Calculated properties

DFT (r2SCAN) run on CsGaS2-mC16 finished: mean bond length between the S site and its 2 nearest neighbours = 2.288 Å